First-principles data

WC run on scandium indium gallium oxide (Sc2InGaO6) (space group P-3m1), (10-10) face, 11.7 Å film (remark: doubtful: it includes the strain energy of another functional's geometry) finished: surface energy γ = 0.9 J m-2
SCAN run on scandium aluminum nitride (Sc3Al2N5) (space group Immm), (001) face, 15.2 Å film (remark: doubtful: it includes the strain energy of another functional's geometry) finished: surface energy γ = 2.8 J m-2
PET-OMat-S (machine-learned potential) run on Zr2CSi (space group Pmc21), (010) surface, 5.0 Å film finished: surface energy γ = 1.9 J m-2
PBEsol run on zirconium titanium carbide (ZrTiC2) (space group R-3m), (11-20) face, 4.8 Å film finished: surface energy γ = 3.7 J m-2
PBEsol run on S1 Se1 V2(100) (space group Pmmn), 8.0 Å film finished: surface energy γ = 1.2 J m-2
PET-MAD-S 1.6 (machine-learned potential) run on Al5 As3 P2(100) (space group I-4m2), 7.9 Å film finished: surface energy γ = 0.9 J m-2
PW91 run on HfO2 (space group P42/nmc), (100) surface, 3.6 Å film (remark: doubtful: it includes the strain energy of another functional's geometry) finished: surface energy γ = 0.9 J m-2
PW91 run on zinc telluride(110) (space group F-43m), 10.7 Å film (remark: doubtful: it includes the strain energy of another functional's geometry) finished: surface energy γ = 0.3 J m-2; vs observed: surface energy = 0.56 J/m² ((110) face, fracture energy, fracture experiments)
PET-OMat-S (machine-learned potential) run on Fe-Cu-Al compound FeCu4Al5 (space group C2/m), (010) face, 6.0 Å film finished: surface energy γ = 1.4 J m-2
r²SCAN run on corundum-type indium sesquioxide(0001) (space group R-3c), 12.3 Å film finished: surface energy γ = 1.4 J m-2
PET-MAD-S 1.6 (machine-learned potential) run on Ta2TiGe2Si4 (space group C222), (001) surface, 6.7 Å film finished: surface energy γ = 2.4 J m-2
rigid-ion Morse (force field) run on Ge1 O4 Sn1(001) (space group P-421m), 18.3 Å film finished: surface energy γ = 2.8 J m-2
CHGNet 0.3.0 (machine-learned potential) run on Ge1 N4 Si2(010) (space group P21/m), 5.9 Å film finished: surface energy γ = 1.9 J m-2
PET-OMat-S (machine-learned potential) run on Ge1 Ni2 Si1(010) (space group P21/m), 6.8 Å film finished: surface energy γ = 1.5 J m-2
PBEsol+D3(BJ) run on BaH2 (space group Pnma), (001) surface, 7.8 Å film (remark: doubtful: it includes the strain energy of another functional's geometry) finished: surface energy γ = 0.7 J m-2
PET-OMat-S (machine-learned potential) run on Ge1 Ru2 Si1(001) (space group P21), 14.5 Å film finished: surface energy γ = 2.0 J m-2
SevenNet-l3i5 (machine-learned potential) run on cadmium(II) oxide(001) (space group Fm-3m), 9.4 Å film finished: surface energy γ = 0.5 J m-2; vs observed: CdO (Fm-3m): mean surface energy = 0.5 J/m² (rough surface enthalpy from heat of dissolution of powder, heat of solution calorimetry)
PET-OMAD-S (machine-learned potential) run on C1 Ge1 Si1 Sn1(11-20) (space group R3m), 7.4 Å film finished: surface energy γ = 1.2 J m-2
PET-MAD-S 1.6 (machine-learned potential) run on tetragonal zinc diphosphide(001), 9.2 Å film finished: surface energy γ = 0.6 J m-2
MACE-MPA-0 (machine-learned potential) run on rutile GeO2 (space group P42/mnm), (001) surface, 8.7 Å film finished: surface energy γ = 1.8 J m-2
PBE run on strontium dihydride(111) (space group Fm-3m), 13.5 Å film finished: surface energy γ = 0.3 J m-2
MACE-MPA-0 (machine-learned potential) run on AlInO3 (space group R3c), (11-20) surface, 10.4 Å film finished: surface energy γ = 1.2 J m-2
CHGNet 0.3.0 (machine-learned potential) run on NiTi martensite(010), 11.9 Å film finished: surface energy γ = 1.3 J m-2
PBE run on Mo2 O1 P2(0001) (space group R-3m), 12.4 Å film (remark: doubtful: it includes the strain energy of another functional's geometry) finished: surface energy γ = 0.6 J m-2
PET-MAD-S 1.6 (machine-learned potential) run on Mg2 N4 Si1 Sn1(100) (space group I-4), 7.1 Å film finished: surface energy γ = 3.1 J m-2
PBE run on strontium magnesium oxide (SrMgO2) (space group Pnma), (001) face, 11.4 Å film finished: surface energy γ = 1.0 J m-2
PBEsol+D3 run on As1 In3 Sb2(100) (space group Imm2), 4.6 Å film (remark: doubtful: it includes the strain energy of another functional's geometry) finished: surface energy γ = 0.5 J m-2
LDA run on CsCl-type IrAl(110), 8.4 Å film finished: surface energy γ = 2.2 J m-2
WC run on rocksalt yttrium mononitride(001), 7.4 Å film (remark: doubtful: it includes the strain energy of another functional's geometry) finished: surface energy γ = 1.2 J m-2
PBEsol run on yttrium aluminum nitride (YAlN2) (space group R-3m), (11-20) face, 8.0 Å film finished: surface energy γ = 2.2 J m-2
MACE-MPA-0 (machine-learned potential) run on CsCl-type MgAu(110), 6.9 Å film finished: surface energy γ = 0.7 J m-2
PBE run on LuF3 (space group P-3c1), (0001) surface, 10.3 Å film finished: surface energy γ = 0.4 J m-2